[HSE06] MgBeS2 in I-42d, temperature: 300: c-axis lattice thermal conductivity at room temperature from the Boltzmann transport equation with HSE06 = 21.69 W/(m K)
[HSE06] ZnBeTe2 in P-4m2, temperature: 300: c-axis lattice thermal conductivity at room temperature from the Boltzmann transport equation with HSE06 = 10.50 W/(m K), κ_L enhancement of the isotopically pure crystal over natural abundance at room temperature in HSE06 = 8.3 %